Computed values

3R-MoS2 (R3m), Ag on Mo's site by r2SCAN+rVV10 with HSE06 band edges (remark: less sure for a partly filled d or f shell; a charge may not be stable; a lower state may be missing) => transition level above valence band (-1/-2) 1.16 eV, transition level below conduction band (-1/-2) 0.27 eV
4H-SiC (P63mc), B on C's site next to Mg on Si's site, on the hexagonal site of C and the hexagonal site of Si, net spin 0 μB at charge +3 and 1 μB at charge +2, in a metastable form at charge +2 by HSE06 (remark: it has rearranged away from the named sites; the same atoms are lower as another defect; one charge is never the lowest (negative U)) => transition level above valence band (+3/+2) 1.31 eV, transition level below conduction band (+3/+2) 1.83 eV